DFT results

We ran DFT (r2SCAN) on AlCu₃Nb₂ (space group P6₃/mmc, hexagonal) and found that its logarithmic volume derivative of the magnetic moment is 0.20 and its bulk modulus (K) is 174 GPa.
We ran DFT (r2SCAN) on In₂AgPt₉ (space group P4/mmm, tetragonal) and found that its real dielectric function ε1(633 nm) is -11 and its imaginary permittivity ε″ at 633 nm is 27.
We ran DFT (r2SCAN) on PtNiYLa (space group Amm2, orthorhombic) and found that its L* (CIELAB colour) is 77, its CIELAB a* is 0.00, its b* is 2 and its C*ab is 2.
We ran DFT (r2SCAN) on SrNi2Cu3 (space group P6/mmm) and found that its average partial charge on strontium by Bader partitioning is 1.31 e, its average partial charge on nickel by Bader partitioning is -0.30 e and its average partial charge on copper by Bader partitioning is -0.24 e.
When NpCuBa₂S₅ (space group Cmc2₁, orthorhombic) is calculated with r2SCAN+rVV10, the occupation n_5p per Ba atom is 6.0, the band center ε_5p − E_VBM of occupied Ba states is -12.23 eV, the occupation n_3d per Cu atom is 9.6, the band center ε_3d − E_VBM of occupied Cu states is -2.06 eV, the occupation n_6d per Np atom is 2.5 and the occupation n_5f per Np atom is 3.9.
We ran r2SCAN shifted to the HSE06 gap with spin–orbit coupling on SrMg2Bi2 (space group P-3m1) and found that its calculated E_onset − Eg is 0.28 eV, its direct optical absorption onset E_onset at 10 μm⁻¹ is 1.87 eV, its α_dir(589 nm) is 21 per μm and its ideal solar conversion efficiency of a 0.5 micron thick PV cell without phonon-assisted absorption is 14.4 %.
We ran r2SCAN+rVV10 on Y2InAs (space group R-3m) and found that its L* (CIELAB colour) is 71, its CIELAB a* is 0.00, its b* is 2 and its C*ab is 2.
When Ga₂Au₆Ag (space group Amm2, orthorhombic) is calculated with DFT (r2SCAN), the real dielectric function ε1(633 nm) is -18 and the imaginary permittivity ε″ at 633 nm is 17.